Calculations on SiClN(CH3)2_ad → SiN(CH3)2_ad + Cl_ad on IrSi (011) (Si-terminated, axes b < a < c) with optB88-vdW//rev-vdW-DF2 (remark: the same calculation in rev-vdW-DF2 missed its lab check) yield an activation barrier from the adsorbed reactant of 0.72 eV.

With HSE, we obtain for Fe-doped wurtzite GaN with Fe on 8.33% of cation sites (stress-free, Ga44Fe4N48 SQS supercell, one configuration) (remark: not checked against measurements) a longitudinal sound speed along c at open circuit of 8.08 km/s.

With ωB97M-V//ωB97X-D3(BJ), we obtain for the gas-phase electron-impact dissociative ionization e + C2HCl3 → CCl2⁺ + CHCl + 2e (parent molecule: trichloroethylene) (remark: a ground state's spin is unsure) a thermochemical threshold energy at 0 K of 14.86 eV.

With a collision-limit estimate on ωB97M-V//PBE0-D3(BJ), we obtain for the gas-phase reaction GeCl3(OCH2CF3) → GeCl3 + OCH2CF3 (remark: not checked against measurements) a log10 of an upper bound on the high-pressure rate constant in s⁻¹ (200 °C) of -18.6, a log10 of an upper bound on the high-pressure rate constant in s⁻¹ (300 °C) of -11.8 and a log10 of an upper bound on the high-pressure rate constant in s⁻¹ (400 °C) of -7.1.

Calculations on an O atom (bonded to 2 In and 2 Zn; to 3 In and 1 Zn without the defect; 3.01 Å from the defect) at an O vacancy holding two H (charge 0; as two H on metals; the missing O was bonded to 3 In and 1 Zn; nearest metals In at 2.0 Å, In at 2.2 Å, In at 2.3 Å, Zn at 3.1 Å and Ga at 3.6 Å) in amorphous In-Ga-Zn oxide (In:Ga:Zn = 2:1:1) with r²SCAN (remark: such values missed their lab check; a learned potential made the glass) yield a quadrupole coupling C_Q of ¹⁷O of -2.69 MHz and a field-gradient asymmetry η of 0.48.

With r²SCAN, we obtain for the head-to-tail 90° domain wall on (101) in tetragonal PbTiO3 (remark: not checked against measurements) a wall energy of 110.2 mJ/m², a barrier for the whole wall to move one step of 52.1 mJ/m² and a change in polarization across the wall of 177.0 μC/cm².

Calculations on interstitial O in a stack of amorphous ZrO2 between TiN(001) electrodes with 5.2 more O per nm² (2.3 Å inside the electrode from interface 1, 8.6×10¹³ per cm²) with LAK (remark: one site in one model; the defect moves or rebonds away from this site) yield a Bader charge of the O atom of -1.43 e.

With r²SCAN+rVV10, we obtain for tetragonal (P42/nmc) ZrO2 with uncompensated vacancies on 1.56% of the O sites (clamped to the polar phase's (111) plane at -2% biaxial strain, in its own lowest orientation, Zr32O63 cell) a volume per cation site of 33.29 Å³ and a mean in-plane stress (positive if tensile) of -3.3 GPa.

With LAK on r²SCAN geometries, we obtain for an O atom (neighbours Ga at 1.81 Å (which has 3 O), Ga at 1.90 Å (5 O), In at 2.28 Å (6 O); 2.92 Å from the defect) at an O vacancy (charge +1; the missing O was bonded to 2 In and 1 Ga; nearest metals Ga at 2.0 Å, In at 2.3 Å, In at 2.4 Å, Ga at 2.9 Å and In at 3.5 Å) in amorphous In-Ga oxide (In:Ga = 3:1) (remark: a learned potential made the glass; it may ionize in a larger cell; this form is never the stable one in HSE06) a net s spin on the atom (in its PAW sphere) of 0.004 electrons and a net p spin on the atom (in its PAW sphere) of 0.031 electrons.

With rev-vdW-DF2, we obtain for CH3C(CH2)OH(ads) → CH3C(CH)OH(ads) + H(ads) on the Mo(110) surface (remark: this method missed its lab check) an activation barrier from the adsorbed reactant of 0.42 eV and an energy of the transition state relative to the gas-phase reactant of -1.47 eV.

Calculations on Au_{Si}–C_{Si} in diamond cubic Si (space group Fd-3m) (charge -1, spin 1, about C3v symmetry, nucleus: Si with 3 Si at 2.35 Å and 1 Au at 2.47 Å, 2.47 Å from the atom with the most spin, mean of 3 alike) with DD-PBE0 on HSE06 geometries yield a net spin on the atom (in its Voronoi cell) of 0.243 electrons.

With RPBE on r²SCAN geometries, we obtain for a Mo_{Hf} center in HfN (space group Fm-3m) (chemical potentials bounded by the elemental phases or spontaneous vacancy formation, competing compounds not considered) (remark: not checked against measurements) a solution energy (Hf-rich, Mo from bulk Mo) of 2.24 eV and a solution energy (N-rich, Mo from bulk Mo) of 1.47 eV.